Computed values

## ordered Mg0.6Zn0.4O(1 0 0) surface (space group C2/m), film thickness 4.3 Å
MACE-MPA-0 (machine-learned potential) results
surface energy per unit area: 2.22 J m⁻²

## InGaAlAs3 (space group Imm2)
GGA-PBEsol results
cell parameter a: 4.103 Å
unit-cell parameter b: 4.111 Å
lattice parameter c: 17.43 Å

## NbO2, neutral niobium vacancy in a sheet, supercell of 36 atoms at an in-plane biaxial strain of +1%
GGA-PBEsol results
remark: doubtful
DOS near EF (about ±0.4 eV): 0.188 states/eV per atom

## Ge2SiC (space group R3m), aluminum incorporated on the silicon sublattice, 1/7 substitution
GGA-PBE results
remark: doubtful: it includes the strain energy of another functional's geometry
ΔE_sub: 0.51 eV